Simulation summary

We ran r2SCAN on the (110) surface of WMn2Ga (space group Fm-3m) (8.3 Å film) and found that its magnetic moment per atom is 1.4 μ_B/atom.

We ran r2SCAN+SOC on trigonal Mg$_2$SiO$_4$ (space group P$\bar{3}$m1) and found that its computed widest band gap in the vicinity of the Fermi level is 5.616 eV and its computed occupied-unoccupied gap is 5.616 eV. Experimentally, Mg2SiO4 (forsterite, Pnma) has a band gap of 8.4 eV (single crystal).

When the (100) face of tetragonal ZrAu$_2$ (space group I4/mmm) (t$_{film}$ = 8.9 Å) is calculated with LDA (remark: doubtful: it includes the strain energy of another functional's geometry), the surface formation energy is 2.1 J/m2.

We ran SCAN+rVV10 on a neutral Ta vacancy (site 2 of 2) in Ta3VN4 (space group P-6m2) (32-atom cell) (remark: doubtful) and found that its total spin moment m$_s$ of the cell is 0.244 μB and its maximum local spin moment is 0.065 μB.

We ran AM05 on the (110) face of monoclinic CaZnP (space group C2/m) (t$_{film}$ = 14.9 Å) (remark: doubtful: it includes the strain energy of another functional's geometry) and found that its surface formation energy is 1.2 J/m2.

We ran r2SCAN on Cu3NiV4O14 (space group P1) and found that its magnetic moment per atom is 0.2 μ_B/atom.

We ran HSE06 on As substituting for Al in Ca4Al6O13 (space group I-43m) (16.7% As) and found that its computed widest band gap in the vicinity of the Fermi level is 4.707 eV and its computed occupied-unoccupied gap is 4.707 eV.

When the (11-20) surface of YZrN2 (space group R-3m) (13.2 Å film) is calculated with PBEsol, the average DOS within approximately ±0.2 eV of the Fermi level is 0.295 states/eV per atom.

When monoclinic GaAlIn₃BP₆ (space group Cm) is calculated with PET-MAD-S 1.6+D3(BJ) (machine-learned potential), the volume per atom is 21 Å³/atom.

We ran r2SCAN+D3(BJ) on orthorhombic ScSCl (space group Pmmn) and found that its electron band mass is 0.87 m0.

We ran r2SCAN+rVV10 on the (110) face of tetragonal Ti$_4$Co$_5$Ag (space group P4/mmm) (t$_{film}$ = 6.3 Å) and found that its average DOS within approximately ±0.2 eV of the Fermi level is 0.788 states/eV per atom.

We ran HISS on Sn substituting for S in SO3 (space group P21/c) (1 in 8) and found that its computed occupied-unoccupied gap is 4.693 eV, its total spin moment m$_s$ of the cell is 2 μB and its maximum local spin moment is 0.860 μB.

We ran r2SCAN on a Cl$_\text{S}$ center (site 3 of 5) in a sheet of Hf$_2$Zr$_2$S$_5$Te$_3$ (1/15 substitution) and found that its a-axis lattice constant is 3.764 Å, its cell parameter along the b axis is 13.10 Å, its thickness between the outermost atoms is 3.862 Å, its average of the 3 shortest interatomic distances from the doping site is 2.741 Å and its relative change in area per atom is 0.452 %.

We ran r2SCAN+SOC on a Ta$_\text{Nb}$ center in tetragonal NbRh (space group P4/mmm) (1/16 substitution) and found that its average DOS within approximately ±0.4 eV of the Fermi level is 0.828 states/eV per atom.

When a Tl$_\text{Hg}$ center in triclinic HgGaAlS$_3$Se (space group P1) (1/5 substitution) is calculated with r2SCAN, the total spin moment m$_s$ of the cell is 1 μB and the maximum local spin moment is 0.206 μB.

We ran LDA on Cs2AlF5 (space group P4/mmm) and found that its bulk modulus is 39 GPa.

When orthorhombic CaMgTi$_4$O$_8$ (space group Amm2) is calculated with r2SCAN, the volume per atom is 10 Å³/atom.

We ran HSE06+D3(BJ) on a free-standing 2D crystal of monoclinic Bi$_4$Sb$_2$SeTe$_8$ (space group Cm) (2L) (remark: doubtful) and found that its E$_{vac}$ − E$_{VBM}$ is 5.4 eV.

We ran r2SCAN on a neutral V$_\text{Se}$ center (site 1 of 4) in monoclinic NaCr$_5$Se$_8$ (space group C2/m) (28-atom cell, chemical potentials of the pure elements) and found that its ΔE$_f$ is 2.5 eV.

When tetragonal TiWCo$_3$Al$_3$ (space group P$\bar{4}$m2) is calculated with PBEsol, the average DOS within approximately ±0.4 eV of the Fermi level is 1.015 states/eV per atom, the spin polarization around the Fermi energy is 0.56 % and the maximum local spin moment is 0.149 μB.

We ran r2SCAN on a Ni$_\text{Fe}$ center in cubic V$_3$Fe (space group Pm$\bar{3}$n) (1/8 substitution) and found that its a-axis lattice constant is 4.618 Å, its average of the 12 shortest interatomic distances from the doping site is 2.603 Å and its lattice volume change on a per-atom basis is 0.201 %.

When a Ni$_\text{Rh}$ center (site 2 of 5) in tetragonal MoFeRh$_{14}$ (space group P4/mmm) (1/28 substitution) is calculated with r2SCAN, the average DOS within approximately ±0.4 eV of the Fermi level is 1.082 states/eV per atom, the spin polarization around the Fermi energy is -2.62 %, the total spin moment m$_s$ of the cell is 8.813 μB and the maximum local spin moment is 3.409 μB.

We ran PBEsol on a (001)-oriented film of Ni$_3$GeSi$_2$ (~8 Å thick ({101} of the parent tetragonal lattice)) and found that its a-axis lattice constant is 3.144 Å, its cell parameter along the b axis is 5.703 Å, its mean nearest-neighbor separation is 2.267 Å and its thickness between the outermost atoms is 6.579 Å.

When a Nb$_\text{Ta}$ center in orthorhombic TiTa$_2$B$_4$ (space group Immm) (1/10 substitution) is calculated with r2SCAN, the average DOS within approximately ±0.4 eV of the Fermi level is 0.183 states/eV per atom.